{"compound": "4H-Ge", "method": "GFN1-xTB (tight binding)", "energy relative to the P43212 structure [meV/atom]": -145.5}
{"compound": "orthorhombic CdP2", "method": "DFT (r2SCAN)", "energy relative to the P43212 structure [meV/atom]": 0.33}
{"compound": "alpha-quartz SiO2", "method": "DFT (PBEsol)", "energy relative to the P43212 structure [meV/atom]": 1.48}